[ωB97M-V/C-PCM//B3LYP-D4] aqueous cleavage of the Si-N bond of Si(NH2)3-NHSiH3 (a cluster model of silicon nitride) by H2O2 (keeping its O-O bond), with 3 extra explicit water molecules and 1 M etchant, via an associative route (remark: this method missed its lab check; ωB97M-V's Si-N barriers are far below those from measured etch rates): Gibbs energy barrier at 25 °C (largest rise from the reactants or any minimum reached first) = 62.3 kJ/mol, log10 of the Eyring rate per bond in s⁻¹ (25 °C, 1 mol/L of etchant) = 1.9
[ωB97M-V/C-PCM//B3LYP-D4] Sn-O scission by H3PO4(aq) in Sn(OH)3-OSn(OH)2CH3 (Sn-oxo resist cluster model), pathway with the entering group first bound to the metal, at 1 M etchant with 3 more explicit waters (remark: this method missed its lab check; rough, as its top isn't a saddle; the metal has fewer neighbors than in many solids, so may react far more easily than its film; the metal may hold too few waters; ωB97M-V's barriers on metals are below measured ones; forms with a further bridge, which can be much lower, were left out): Gibbs energy barrier at 25 °C (largest rise from the reactants or any minimum reached first) = 58.9 kJ/mol, log10 of the Eyring rate per bond in s⁻¹ (25 °C, 1 mol/L of etchant) = 2.5
[LC-ωPBE-D3(BJ)/SMD//B3LYP-D4] H3O⁺-assisted hydrolysis of Ge(SiH3)(OH)2–SiH3 (a cluster mimicking SiGe) at the Ge–Si bond in water, 3 further explicit waters, etchant at 1 mol/L, an alternative to the lowest path found, dissociative path (remark: this method missed its lab check; rough, as a constrained structure stands in for a saddle; probably too high, as the hydronium must stay beside the bond; ωB97M-V's barriers for Ge and SiGe are far above those from measured etch rates): Gibbs energy barrier at 25 °C (largest rise from the reactants or any minimum reached first) = 214.4 kJ/mol
[ωB97M-V/SMD//B3LYP-D4] aqueous cleavage of the Ge-Ge bond of Ge(GeH3)(OH)2-GeH3 (a cluster model of germanium) by acid hydrolysis with H3O⁺, with 3 extra explicit water molecules and 1 M etchant, via an associative route other than the lowest route identified (remark: this method missed its lab check; probably too high, as the hydronium must stay beside the bond; ωB97M-V's barriers for Ge and SiGe are far above those from measured etch rates): Gibbs energy barrier at 25 °C (largest rise from the reactants or any minimum reached first) = 179.8 kJ/mol
[ωB97M-V/SMD//B3LYP-D4] Si nitride Si-N bond cleavage by HF + H3O⁺ (Si(NH2)F2-NHSiH3 cluster, water as solvent), 1 M pre-complexed etchant, +3 explicit H2O, associative route (remark: this method missed its lab check; probably overstates the barrier, as another protonated group would leave first; ωB97M-V's Si-N barriers are far below those from measured etch rates): Gibbs energy barrier at 25 °C (largest rise from the reactants or any minimum reached first, even off the path) = 50.1 kJ/mol, log10 of the Eyring rate per bond in s⁻¹ (25 °C, 1 mol/L of preassociated etchant) = 4.0
[PBE0-D3(BJ)/SMD//B3LYP-D4] cleavage of the Si–H bond in the SiGe cluster model Si(GeH3)(OH)2-H by aqueous F⁻, with 3 extra explicit water molecules and 1 M etchant, via an associative route other than the lowest route identified (remark: this method missed its lab check): Gibbs energy barrier at 25 °C (largest rise from the reactants or any minimum reached first) = 68.7 kJ/mol
[PBE0-D3(BJ)/SMD//B3LYP-D4] the aqueous cleavage of the Hf-O bond of Hf(OH)3-OHf(OH)3 (a cluster model of HfO2) by H2SO4, 3 further explicit waters, etchant at 1 mol/L, its parts already together, a path on which the metal first binds the new group (remark: this method missed its lab check; the metal has fewer neighbors than in many solids, so may react far more easily than its film; the metal may hold too few waters; ωB97M-V's barriers on metals are below measured ones; forms with a further bridge, which can be much lower, were left out): Gibbs energy barrier at 25 °C (largest rise from the reactants or any minimum reached first) = 51.1 kJ/mol, log10 of the Eyring rate per bond in s⁻¹ (25 °C, 1 mol/L of preassociated etchant) = 3.8
[ωB97M-V/C-PCM//B3LYP-D4] the aqueous cleavage of the Si-O bond of Si(OH)F2-OSi(OH)3 (a cluster model of SiO2) by HF2⁻ with NH4⁺, 3 further explicit waters, etchant at 1 mol/L, its parts already together, an alternative to the lowest path found, associative path (remark: this method missed its lab check): Gibbs energy barrier at 25 °C (largest rise from the reactants or any minimum reached first) = 44.8 kJ/mol
[PBE0-D3(BJ)/SMD//B3LYP-D4] OH⁻ attack on a Si(OH)3-OSi(OH)3 cluster representing SiO2 with Si–O bond rupture in aqueous medium, with 6 extra explicit water molecules and 1 M etchant, via an associative route (remark: this method missed its lab check): Gibbs energy barrier at 25 °C (largest rise from the reactants or any minimum reached first) = 65.8 kJ/mol, log10 of the Eyring rate per bond in s⁻¹ (25 °C, 1 mol/L of etchant) = 1.3
[PBE0-D3(BJ)/SMD//B3LYP-D4] Si-O bond breaking by HF(aq) plus H3O⁺(aq) in SiO2 modeled as a SiF3-OSi(OH)2F cluster, 1 M pre-complexed etchant, +3 explicit H2O, associative route (remark: this method missed its lab check): Gibbs energy barrier at 25 °C (largest rise from the reactants or any minimum reached first) = 52.3 kJ/mol, log10 of the Eyring rate per bond in s⁻¹ (25 °C, 1 mol/L of preassociated etchant) = 3.6
[ωB97M-V/C-PCM//B3LYP-D4] aqueous cleavage of the Si-Cl bond of Si(SiH3)3-Cl (a cluster model of silicon after a halogen's etch) by HO2⁻ (keeping its O-O bond), with 3 extra explicit water molecules and 1 M etchant, via an associative route other than the lowest route identified (remark: this method missed its lab check; rough, as a constrained structure stands in for a saddle): Gibbs energy barrier at 25 °C (largest rise from the reactants or any minimum reached first) = 33.8 kJ/mol
[r2SCAN-D4/SMD//B3LYP-D4] HF2⁻ attack on a Si(OH)2F-OSi(OH)3 cluster representing SiO2 with Si–O bond rupture in aqueous medium, with 3 extra explicit water molecules and 1 M etchant, via an associative route (remark: this method missed its lab check): Gibbs energy barrier at 25 °C (largest rise from the reactants or any minimum reached first) = 46.5 kJ/mol, log10 of the Eyring rate per bond in s⁻¹ (25 °C, 1 mol/L of etchant) = 4.6
[LC-ωPBE-D3(BJ)/SMD//B3LYP-D4] aqueous cleavage of the Si-H bond of Si(SiH3)3-H (a cluster model of silicon) by OH⁻ with N(CH3)4⁺, 1 M pre-complexed etchant, +3 explicit H2O, associative route (remark: this method missed its lab check): Gibbs energy barrier at 25 °C (largest rise from the reactants or any minimum reached first) = 80.4 kJ/mol, log10 of the Eyring rate per bond in s⁻¹ (25 °C, 1 mol/L of preassociated etchant) = -1.3
[ωB97M-V/SMD//B3LYP-D4] the aqueous cleavage of the Si-N bond of Si(NH2)3-NHSi(CH3)3 (a cluster model of SiCN) by H3PO4, 3 further explicit waters, etchant at 1 mol/L, an alternative to the lowest path found, associative path (remark: this method missed its lab check; ωB97M-V's Si-N barriers are far below those from measured etch rates): Gibbs energy barrier at 25 °C (largest rise from the reactants or any minimum reached first) = 49.3 kJ/mol
[LC-ωPBE-D3(BJ)/SMD//B3LYP-D4] HF attack on cluster-modeled low-k organosilicate (SiF3-CH3) in water with Si-C bond rupture, with 3 extra explicit water molecules and 1 M etchant, via an associative route (remark: this method missed its lab check): Gibbs energy barrier at 25 °C (largest rise from the reactants or any minimum reached first) = 141.8 kJ/mol, log10 of the Eyring rate per bond in s⁻¹ (25 °C, 1 mol/L of etchant) = -12.0
[PBE0-D3(BJ)/SMD//B3LYP-D4] aqueous cleavage of the Zn-O bond of Zn(OH)(H2O)2-OGa(OH)2(H2O) (a cluster model of an oxide of In, Ga, Zn or Sn, such as IGZO or ITO) by oxalic acid, pathway with the entering group first bound to the metal, at 1 M etchant with 3 more explicit waters (remark: this method missed its lab check; the metal has fewer neighbors than in many solids, so may react far more easily than its film; the metal may hold too few waters; ωB97M-V's barriers on metals are below measured ones; forms with a further bridge, which can be much lower, were left out): Gibbs energy barrier at 25 °C (largest rise from the reactants or any minimum reached first) = 25.3 kJ/mol, log10 of the Eyring rate per bond in s⁻¹ (25 °C, 1 mol/L of etchant) = 8.4
[LC-ωPBE-D3(BJ)/SMD//B3LYP-D4] Si nitride Si-N scission by H3PO4 (Si(NH2)3-NH2 cluster, aqueous phase), microsolvated by 3 additional waters, etchant at 1 mol L⁻¹, second alternative to the lowest-energy path found, associative mechanism (remark: this method missed its lab check; ωB97M-V's Si-N barriers are far below those from measured etch rates): Gibbs energy barrier at 25 °C (largest rise from the reactants or any minimum reached first) = 49.3 kJ/mol
[LC-ωPBE-D3(BJ)/SMD//B3LYP-D4] aq. H2O2 oxidation of Si(OH)3-GeH3 (Si-Ge bond, SiGe cluster model), 3 extra explicit H2O, [etchant] = 1 M, multistep oxidation pathway (remark: this method missed its lab check; ωB97M-V's barriers for Ge and SiGe are far above those from measured etch rates): Gibbs energy barrier at 25 °C (largest rise from the reactants or any minimum reached first) = 113.7 kJ/mol, log10 of the Eyring rate per bond in s⁻¹ (25 °C, 1 mol/L of etchant) = -7.1
[r2SCAN-D4/SMD//B3LYP-D4] the aqueous cleavage of the Si-H bond of SiH(SiH3)2-H (a cluster model of silicon) by HF2⁻, 3 further explicit waters, etchant at 1 mol/L, associative path (remark: this method missed its lab check): Gibbs energy barrier at 25 °C (largest rise from the reactants or any minimum reached first) = 67.4 kJ/mol, log10 of the Eyring rate per bond in s⁻¹ (25 °C, 1 mol/L of etchant) = 1.0
[PBE0-D3(BJ)/SMD//B3LYP-D4] the aqueous cleavage of the Si-C bond of Si(OSiH3)3-CH3 (a cluster model of a low-k organosilicate) by F⁻ with NH4⁺, 3 further explicit waters, etchant at 1 mol/L, its parts already together, direct path with no adduct (remark: this method missed its lab check): Gibbs energy barrier at 25 °C (largest rise from the reactants or any minimum reached first) = 186.7 kJ/mol, log10 of the Eyring rate per bond in s⁻¹ (25 °C, 1 mol/L of preassociated etchant) = -19.9
[r2SCAN-D4/SMD//B3LYP-D4] aqueous cleavage of the Al-O bond of Al(OH)2(H2O)-OAl(OH)2(H2O) (a cluster model of Al2O3) by oxalic acid, pathway with the entering group first bound to the metal, at 1 M etchant with 3 more explicit waters (remark: this method missed its lab check; the metal has fewer neighbors than in many solids, so may react far more easily than its film; the metal may hold too few waters; ωB97M-V's barriers on metals are below measured ones; forms with a further bridge, which can be much lower, were left out): Gibbs energy barrier at 25 °C (largest rise from the reactants or any minimum reached first) = 72.4 kJ/mol, log10 of the Eyring rate per bond in s⁻¹ (25 °C, 1 mol/L of etchant) = 0.1
[r2SCAN-D4/SMD//B3LYP-D4] the aqueous oxidation of the Si-Si bond of Si(OH)3-SiH3 (a cluster model of silicon) by Cl2, 3 further explicit waters, etchant at 1 mol/L, one-step oxidation (remark: this method missed its lab check): Gibbs energy barrier at 25 °C (largest rise from the reactants or any minimum reached first) = 44.2 kJ/mol, log10 of the Eyring rate per bond in s⁻¹ (25 °C, 1 mol/L of etchant) = 5.0
[ωB97M-V/SMD//B3LYP-D4] the aqueous cleavage of the Zr-O bond of Zr(OH)3-OSi(OH)3 (a cluster model of a silicate of Zr) by H3PO4, 3 further explicit waters, etchant at 1 mol/L, a path on which the metal first binds the new group (remark: this method missed its lab check; the metal has fewer neighbors than in many solids, so may react far more easily than its film; the metal may hold too few waters; ωB97M-V's barriers on metals are below measured ones; forms with a further bridge, which can be much lower, were left out): Gibbs energy barrier at 25 °C (largest rise from the reactants or any minimum reached first) = 51.0 kJ/mol, log10 of the Eyring rate per bond in s⁻¹ (25 °C, 1 mol/L of etchant) = 3.9
[r2SCAN-D4/SMD//B3LYP-D4] Si nitride Si-N scission by HF (Si(NH2)F2-N(SiH3)2 cluster, aqueous phase), with 3 extra explicit water molecules and 1 M etchant, via an associative route other than the lowest route identified (remark: this method missed its lab check; ωB97M-V's Si-N barriers are far below those from measured etch rates): Gibbs energy barrier at 25 °C (largest rise from the reactants or any minimum reached first) = 35.6 kJ/mol